Calculated properties

Within r²SCAN, olivine-type Mg2SiSe4 (at T = 600 K) is found to have an intragrain lattice thermal conductivity along a for a grain size of 100 nm of 0.93 W/(m K), a grain-interior phonon thermal conductivity parallel to b at 100 nm grain size of 1.2 W/(m K) and a c-axis lattice thermal conductivity of a single 100 nm grain of 1.6 W/(m K).
Within r²SCAN, α-iron tetraphosphide (at T = 600 K) is found to have an intragrain lattice thermal conductivity along a for a grain size of 100 nm of 11 W/(m K), a grain-interior phonon thermal conductivity parallel to b at 100 nm grain size of 9.0 W/(m K) and a c-axis lattice thermal conductivity of a single 100 nm grain of 11 W/(m K).
Within r²SCAN, Li6TeO6 (lithium orthotellurate) (#148) (at T = 300 K) is found to have an intragrain lattice thermal conductivity along a for a grain size of 100 nm of 3.4 W/(m K), a grain-interior phonon thermal conductivity parallel to b at 100 nm grain size of 3.4 W/(m K) and a c-axis lattice thermal conductivity of a single 100 nm grain of 3.0 W/(m K).
CrAuS4 (#10) (at T = 300 K) was studied in r²SCAN, where its intragrain lattice thermal conductivity along a for a grain size of 100 nm equals 5.7 W/(m K), its grain-interior phonon thermal conductivity parallel to b at 100 nm grain size equals 25 W/(m K) and its c-axis lattice thermal conductivity of a single 100 nm grain equals 6.5 W/(m K).
Within r²SCAN+rVV10, Mn3PSe8 (#166) (at T = 600 K) is found to have an intragrain lattice thermal conductivity along a for a grain size of 100 nm of 7.0 W/(m K), a grain-interior phonon thermal conductivity parallel to b at 100 nm grain size of 7.0 W/(m K) and a c-axis lattice thermal conductivity of a single 100 nm grain of 0.61 W/(m K).
Within r²SCAN, Ba3Ge6O12N2 (P-3) (at 600 K) is found to have an intragrain lattice thermal conductivity along a for a grain size of 100 nm of 1.2 W/(m K), a grain-interior phonon thermal conductivity parallel to b at 100 nm grain size of 1.2 W/(m K) and a c-axis lattice thermal conductivity of a single 100 nm grain of 0.70 W/(m K).
NiSiTe (#29) (at T = 600 K) was studied in r²SCAN (remark: metallic, and in good metals electrons carry most of the heat; the lattice part leaves out scattering by electrons, so may be too high), where its intragrain lattice thermal conductivity along a for a grain size of 100 nm equals 3.1 W/(m K), its grain-interior phonon thermal conductivity parallel to b at 100 nm grain size equals 2.2 W/(m K) and its c-axis lattice thermal conductivity of a single 100 nm grain equals 3.7 W/(m K).
Within r²SCAN, double perovskite TaScCa2O6 (at T = 600 K) is found to have an intragrain lattice thermal conductivity along a for a grain size of 100 nm of 2.4 W/(m K), a grain-interior phonon thermal conductivity parallel to b at 100 nm grain size of 2.3 W/(m K) and a c-axis lattice thermal conductivity of a single 100 nm grain of 2.5 W/(m K).